Computed values

* Cs2GeI4 in I4/mmm, (100) surface plane, 14.5 Å film: PBEsol electron affinity (EA) 3.71 eV
* LiAlO2 in I41/amd, (110) surface, 8.2 Å film: r2SCAN electron affinity (EA) 1.61 eV